{"formula": "ThNa2Te3", "sg": "C2/m", "xc": "HSE06", "calculated least direct gap [eV]": 2.28}
{"formula": "CaNd2Pd2", "sg": "R-3", "case": "interstitial H", "xc": "r2SCAN", "remark": "4f moments left out", "binding energy of one added H atom [eV]": 0.82, "volume that one added H atom takes up [Å³]": -3.0, "change of the cell's net moment with one H atom added [μB]": 0.00}
{"formula": "PtTi3C2", "sg": "P63/mmc", "xc": "r2SCAN", "energy of formation [eV per atom]": -0.96}
{"formula": "HfLi2TeO6", "sg": "R3", "xc": "r2SCAN", "energy of formation [eV per atom]": -2.33}